Calculated properties

r²SCAN run on Ba4O10Ti3 [I4/mmm, #139] finished: density-of-states mass of conduction electrons = 1.7 m0, NC (300 K) = 5.7e+19 cm⁻³, energy offset of the second conduction band from the first = 0.01 eV, effective hole mass = 2.6 m0, hole density-of-states effective mass = 3.6 m0, effective density of states at the valence band edge at 300 K = 1.7e+20 cm⁻³
HSE06 run on SrMnO2Cl [Cmcm] finished: computed energy band gap = 4.9 eV
r²SCAN run on AlCNbTi [P-3m1, #164] finished: Ti 3d contribution to N(EF) in states per eV per Ti atom = 0.36, Nb 4d contribution to N(EF) in states per eV per Nb atom = 0.54, Al 3p contribution to N(EF) in states per eV per Al atom = 0.074, C 2p contribution to N(EF) in states per eV per C atom = 0.036
r2SCAN+rVV10 run on SiSe [Imma] finished: mean Bader effective charge QB of Si = 1.10 e, mean Bader effective charge QB of Se = -1.10 e
r²SCAN run on Ca3S4Y [Pmmm, #47] finished: real part of the dielectric function at 633 nm = 1.6, imaginary part of the dielectric function at 633 nm = 0.56
r²SCAN run on Hf2Ni2Pt [P4/mbm, #127] (remark: metallic, and in good metals electrons carry most of the heat) finished: K/G = 2.73, longitudinal sound velocity = 4.42 km/s, speed of sound (transverse waves) = 2.19 km/s, mean sound speed = 2.46 km/s, Debye temperature θD = 295 K, minimal lattice thermal conductivity (k_min) = 0.79 W/m-K
r²SCAN run on Ba2PPd6Zn [R-3m, #166] finished: electric field gradient Vzz at Ba = -3.60 ×10²¹ V/m², EFG asymmetry (Ba) = 0.00, Ba quadrupolar coupling constant CQ (absolute value) = 20.6 MHz, highest-frequency Ba NQR line = 10.3 MHz, electric field gradient Vzz at Zn = -12.7 ×10²¹ V/m², EFG asymmetry (Zn) = 0.00
r2SCAN shifted to the HSE06 gap run on CaAl2SiO6 [P2/c] finished: direct optical absorption onset E_onset at 1 μm⁻¹ = 6.90 eV, computed onset–gap separation (E_onset − E_gap) = 0.30 eV, direct optical absorption onset E_onset at 10 μm⁻¹ = 7.86 eV, direct contribution to the absorption coefficient at 589 nm = 0.00 per μm, ideal solar conversion efficiency of a 0.5 micron thick PV cell without phonon-assisted absorption = 0.0 %
r²SCAN run on Cr3MoV4 [Pmmm, #47] finished: reflectance at 450 nm = 57 %, reflectance at 550 nm = 56 %, reflectance at 633 nm = 55 %, reflectance at 650 nm = 55 %
r²SCAN run on As2CuGd2O2Zn [P-4m2, #115] finished: net spin moment = 0.0 μB/atom
r2SCAN shifted to the HSE06 gap run on ordered TiPtSn0.5Ge0.5 [Pm, #6] finished: refractive index nb at 589 nm = 5.67, real part of the refractive index at 589 nm with the electric field 22° off the a axis = 5.71, n at 589 nm along the indicatrix axis 41° from the crystallographic c axis = 5.76
r2SCAN+U run on ZnCo2SbO6 [P1] finished: electron mass 4° off the c-axis = 1.7 m0, electron mass 15° off the a-axis = 7.7 m0, electron effective mass m* along a direction tilted 15° from the reciprocal axis b* = 35 m0
r²SCAN run on Ge2NiP3 [Imm2, #44] finished: density of states at the Fermi energy = 0.25 per eV per atom
r2SCAN+rVV10 run on Br2CeH [R3m, #160] finished: E_form = -1.7 eV per atom
HSE06 run on Br5MnTl2 [P4/mmm, #123] finished: computed band gap in one spin channel = 3.72 eV
r2SCAN+rVV10 run on AgCd2Cl6K [C2/c, #15] finished: minimum cadmium–chlorine bond distance d_min = 2.45 Å, minimum silver–chlorine bond distance d_min = 2.47 Å, minimum potassium–chlorine bond distance d_min = 3.02 Å
r²SCAN run on AuIr3La6 [P2_1/m, #11] finished: minimum lanthanum–iridium bond distance d_min = 2.81 Å, minimum lanthanum–gold bond distance d_min = 3.20 Å
r²SCAN run on Ag2PdF6 [P42/mnm] finished: conduction-band effective mass parallel to the ab plane = 0.93 m0
r2SCAN+rVV10 run on Ac4Br2NiRh [P2/m, #10] finished: (ρλ)_max (worst transport axis) = 250 ×10⁻¹⁶ Ω m²
r²SCAN run on Au2Hf [I4/mmm, #139] finished: reflectance at 450 nm = 51 %, reflectance at 550 nm = 47 %, reflectance at 633 nm = 42 %, reflectance at 650 nm = 42 %
r2SCAN+U+rVV10 shifted to the HSE06 gap run on Cs2LiMnCl6 [C2/m] finished: long-wavelength index of refraction = 1.84, electronic part of the relative permittivity (εel) = 3.38, real part of the complex refractive index at 589 nm = 1.73, optical birefringence (λ → ∞) = 0.132, Δn at 589 nm = 0.413, direct optical absorption onset E_onset at 1 μm⁻¹ = 1.75 eV
r²SCAN run on NPTi3 [Cmcm, #63] finished: electric field gradient Vzz at P = -1.36 ×10²¹ V/m², EFG asymmetry (P) = 0.07, electric field gradient Vzz at N = -1.62 ×10²¹ V/m², EFG asymmetry (N) = 0.72, N quadrupolar coupling constant CQ (absolute value) = 0.801 MHz, highest-frequency N NQR line = 0.746 MHz
r²SCAN run on AuLa4Pt3 [Pmm2, #25] finished: 11 component of the elastic stiffness tensor in Voigt notation = 108 GPa, 12 component of the elastic stiffness tensor in Voigt notation = 65.3 GPa, 13 component of the elastic stiffness tensor in Voigt notation = 70.8 GPa, 22 component of the elastic stiffness tensor in Voigt notation = 106 GPa, 23 component of the elastic stiffness tensor in Voigt notation = 83.9 GPa, 33 component of the elastic stiffness tensor in Voigt notation = 106 GPa
r2SCAN+rVV10 run on Cs4La3NpS8 [R-3m, #166] finished: average volume per atom = 32 Å3/atom